First-principles data

orthorhombic Sr$_3$Sn$_5$ (Cmcm) / r2SCAN / density of states at the Fermi level 0.40 per eV per atom
tetragonal MoCo$_2$Pt (I$\bar{4}$m2) / r2SCAN / d$_{NN}$(Co–Pt) 2.63 Å / d$_{NN}$(Mo–Co) 2.63 Å